gas-phase reaction ZnH(NEt2) → Zn(NEt2) + H; PBE0-D3(BJ); Zn-L bond length in the reactant (L = leaving ligand, bound through H) 1.505 angstrom; Σ(Wiberg-Mayer bond orders) to the leaving ligand 0.63; relaxed force constant of the cleaved bond, before cleavage 236 N/m; QTAIM charge of the leaving ligand in the reactant -0.33 e; electronic dissociation energy with fragments kept at their geometries in the reactant 347 kJ/mol